Calculated properties

DFT-HSE06 predicts that quaternary Heusler MnCoNiSn (F-43m) (+1% biaxial strain in the (001) plane) has a volume per atom of 14 A^3/atom.

DFT-HSE06 gives Ba2Au (P-3m1) (+4.5% shear, axes [11-20] and [0001]) a theoretical band gap of 0.0 eV.

DFT-PBEsol predicts that Mg2CdSnS4 (R3m) (with the lattice vectors of Mg2CdZnS4) (remark: without LO-TO splitting) has a highest Γ-point phonon frequency of 382 cm⁻¹.

vdW-DF-cx predicts that Li4HCl2Br (P2/m) has a volume per atom of 16 A^3/atom.